crystal & space group & case & method & remark & result & measured \\
\hline
LaPdSn$_2$ & Cmcm & (001) facet, 9.3 Å film & HSE06 & - & E$_{vac}$ − E$_F$ 4.1 eV & - \\
AmCl$_3$ & P6$_3$/m & (0001) facet, 8.2 Å film & r2SCAN & doubtful: it includes the strain energy of another functional's geometry & specific surface energy 0.2 J m⁻² & - \\
ordered Ba$_{0.5}$Sr$_{0.5}$YF$_5$ & C2/m & - & PET-MAD-S 1.6 (machine-learned potential) & - & volume per atom 21 Å3/atom & - \\
Ti$_4$VGe$_3$ & I4/mcm & - & SevenNet-0 (machine-learned potential) & - & enthalpy of formation -0.7 eV per atom & - \\
Ca$_3$C$_3$Cl$_2$ & Cmcm & - & GW (G0W0 from r²SCAN) & - & computed widest DOS gap near the Fermi level E$_F$ 2.659 eV; computed E$_{gap}$ (HOMO-LUMO) 2.659 eV & - \\
Ag$_2$HgGeS$_2$Se$_2$ & Fmm2 & (110) facet, 11.5 Å film & optPBE-vdW & - & CBM depth below vacuum 5.3 eV & - \\
Ca$_2$BiAs & P4/mmm & (110) facet, 7.5 Å film & PBEsol & - & specific surface energy 0.5 J m⁻² & - \\
RbLiSnCl$_6$ & P312 & - & HSE12 & - & CBM effective mass 0.95 m₀ & - \\
SrAg$_6$Sn$_2$ & P4/mmm & - & r2SCAN & - & DOS within ~0.4 eV of E$_F$ 0.282 states/eV per atom & - \\
V$_2$CrMn & P4/mmm & Mo atom occupying a Mn lattice site, 1 in 8 & r²SCAN+rVV10 & - & substitution energy E$_{sub}$ 0.6 eV & - \\
Ru$_3$Rh & P-6m2 & - & rev-vdW-DF2 & - & DOS within ~0.4 eV of E$_F$ 0.959 states/eV per atom & - \\
Hf$_2$ZrN$_4$ & Cmcm & neutral N monovacancy (next to 3 Hf and 2 Zr), 42-atom cell & LDA & doubtful & total magnetic moment per cell 0.002 μB; largest local spin magnetic moment μ$_{spin}$ 0.000 μB & - \\
ordered KPbAs$_{0.5}$Sb$_{0.5}$ & P3m1 & - & rSCAN & - & hole effective mass (harmonic mean over directions) 0.398 m₀ & - \\
In$_4$Al$_3$P$_4$As$_3$ & Cm & S atom occupying an As lattice site (site 2 of 3), 1 in 9 & r2SCAN & - & lattice parameter a 7.100 Å; unit-cell parameter b 4.093 Å; unit-cell edge length c 23.65 Å; doped-site bond distance d$_{avg}$, averaged over the 4 nearest neighbours 2.557 Å; lattice volume change on a per-atom basis -0.226 % & - \\
Ga$_5$AlP$_4$As$_2$ & Cm & - & PET-OMat-S (machine-learned potential) & - & shear modulus (VRH average) 44.70 GPa; Hill Young's modulus E$_H$ 110.8 GPa; Poisson's ratio from the Hill-averaged bulk and shear moduli 0.239; hardness (Vickers, empirical estimate) 6.750 GPa; longitudinal sound velocity v$_l$ (polycrystalline) 5.622 km s⁻¹; transverse elastic wave velocity in the polycrystal 3.292 km s⁻¹ & - \\
chalcopyrite AgInSe$_2$ & - & - & HSE06 & - & computed bandgap 0.9 eV & band gap 1.24 eV (chalcopyrite, 300 K) \\